First-principles data

The reaction O-Ru(C5H5)* + H2O → O-Ru(OH)* + CpH (co-reactant's ligand exchange; following O-H* + RuCp2 → O-Ru(C5H5)* + CpH; the grafted Ru is bonded to one O and one OH of the surface) on SiO2(101) surface (α-cristobalite) bearing 4.9 OH/nm² as single silanols (1.63 nm² simulation cell) was studied in transition-state theory on r²SCAN+rVV10 (remark: this method missed its lab check on barriers; a lower path may exist; a spin crossing wasn't calculated; the products lie above the transition state), where its log10 k (s⁻¹) for barrier crossing from the adsorbed state, 400 °C equals 3.3.

The reaction CH3* + H* → CH4(g) (recombinative desorption) at two top atoms that surface each other across a trough (Si-CH3 and Ge-H) on otherwise H-passivated Si(110) surface (computational cell spanning 1.25 nm^2) was studied in transition-state theory on HSE06-D3(BJ)//r²SCAN+rVV10 with a CCSD(T) cluster correction (remark: r2SCAN+rVV10 missed its lab check on barriers), where its log10 of the rate constant of crossing the barrier in s⁻¹ (from the start of the path, 400 °C) equals -8.9, its log10 of the rate constant of crossing the barrier in s⁻¹ (from the start of the path, 600 °C) equals -3.9, its log10 of the rate constant of crossing the barrier in s⁻¹ (from the start of the path, 800 °C) equals -0.7 and its log10 of the rate constant of crossing the barrier in s⁻¹ (from the start of the path, 1000 °C) equals 1.5.

Within transition-state theory on HSE06-D3(BJ)//r²SCAN+rVV10, the reaction SiH2Cl2(g) → SiHCl2* + H* (dissociative adsorption) at two neighbouring top atoms (bare Si and bare Si) on H-terminated Si(111) except at the reaction site (1.15 nm² simulation cell) (remark: r2SCAN+rVV10 missed its lab check on barriers) is found to have a log10 k (s⁻¹) for barrier crossing from the adsorbed state, 800 °C of 11.9 and a log10 k (s⁻¹) for barrier crossing from the adsorbed state, 1000 °C of 12.0.